Calculated properties

According to HSE06, Al on the Si site (site 2 of 8) in SnGe2Si4 [C2] (1-in-16 replacement) has an energy of substitution of 0.40 eV.
At the HSE06 level, Te on the As site in MgSnPAs [I2_12_12_1] (1-in-8 replacement) shows a theoretical width of the largest electronic gap close to EF of 1.382 eV and a theoretical energy gap between occupied and unoccupied states of 0.000 eV.
According to SG4, the (100) surface of HfNiGe [Pnma] (6.4 Å film) has a D(E) averaged from about 0.2 eV below to about 0.2 eV above EF of 0.629 states/eV per atom.
At the PBEsol level, Ti4Bi3Sb [R3] shows a D(E) averaged from about 0.4 eV below to about 0.4 eV above EF of 0.675 states/eV per atom and a TiBi–TiSb mixing energy (P213 endmembers as reference) of 5.861 meV atom⁻¹.
At the r²SCAN level, a neutral vacant Si site (site 1 of 2) in RuNi3Si8 [Fmmm] (24 atoms/cell) shows an average displacement of first-nearest-neighbor atoms away from the defect site of -0.009 Å and a maximum atomic displacement in the host lattice of 0.090 Å.
At the HSEsol level, the (110) facet of Ti5Mo [P-1] (slab thickness = 5.3 Å) shows a theoretical band gap Eg of 0.00 eV.
At the PBEsol level, TaTi3Mo5 [Cm] shows a formation energy per atom of -0.10 eV/atom.
At the HSE06 level, Sr3AgIn [Cmcm] (remark: doubtful: it includes the strain energy of another functional's geometry) shows a formation energy per atom of -0.27 eV/atom.
According to PBEsol, NaLi3B4C4 [P-6m2] has a C33 of 204.9 GPa, a C44 of 36.66 GPa, a maximum phonon frequency at Γ (simulation cell) of 1154 cm⁻¹, a NaBC–LiBC mixing energy (P-6m2 endmembers as reference) of 31.89 meV atom⁻¹ and a Poisson's ratio νH in the Hill approximation of 0.202.
At the GW (G0W0 from HSE06) level, CsAlBiH [P3m1] shows a theoretical band gap Eg of 1.47 eV.
According to r²SCAN, the (110) facet of MnNi2Ga3 [P4/mmm] (slab thickness = 7.7 Å) has a work function Φ of 4.65 eV.
According to PET-MAD-S 1.6 (machine-learned potential), AuCu2Mg [F222] has a K0 of 106 GPa.
At the EV93 level, Zr3NiO [Cmcm] shows a theoretical band gap Eg of 0.00 eV.
At the PBEsol+DMFT level, the (010) facet of CoIn2 [Fddd] (slab thickness = 7.0 Å) shows a maximum dynamically screened moment of a d shell in the paramagnetic state of 0.789 μB, a maximum equal-time d-shell moment of 1.531 μB and a quasiparticle mass enhancement 1/Z of 1.988.
At the LDA level, Fe on the Co site in Co2Al3Si [Fd-3m] (1-in-8 replacement) shows a D(E) averaged from about 0.4 eV below to about 0.4 eV above EF of 0.327 states/eV per atom.
According to rMS-RPBEl, a (10-10)-oriented film of La3CoAl3Si2 (~12 Å thick, indexed on the ordered crystal's axes, outermost La replaced by Lu) has a theoretical band gap Eg of 0.00 eV.
At the r²SCAN level, Zr on the Sr site in SrCr2P2 [I4/mmm] (1-in-5 replacement) shows a D(E) averaged from about 0.4 eV below to about 0.4 eV above EF of 0.586 states/eV per atom, a total magnetic moment per cell of 0.000 μB and a largest local magnetic moment (spin contribution) of 2.956 μB.
At the PBEsol level, SnSe3 [P2_1/m] shows an atomic volume of 26.5 A^3/atom.
According to HISS, the (11-20) surface of BaCdOS [P63mc] (6.3 Å film) (remark: doubtful: it includes the strain energy of another functional's geometry) has an E_surf of 0.60 J m⁻².
At the HISS level, the (11-20) facet of NiAgCu2 [R3m] (slab thickness = 3.9 Å) shows a theoretical band gap Eg of 0.00 eV.
At the MACE-MPA-0 (machine-learned potential) level, Co2Cu2Ag3Al [P4mm] shows a K0 of 118 GPa.
According to HSE06, neutral antisite Rh on the Mg sublattice in MgLaRh4 [F-43m] (24 atoms per supercell, pure elements as reference) (remark: doubtful: it includes the strain energy of another functional's geometry) has a formation enthalpy of 2.12 eV.
At the r²SCAN level, Ta5NbRh2 [P-4m2] shows a D(E) averaged from about 0.4 eV below to about 0.4 eV above EF of 0.632 states/eV per atom.
At the HSEsol level, the (10-10) surface of Y3Se2 [R-3c] (7.9 Å film) (remark: doubtful: it includes the strain energy of another functional's geometry) shows an E_surf of 1.00 J m⁻².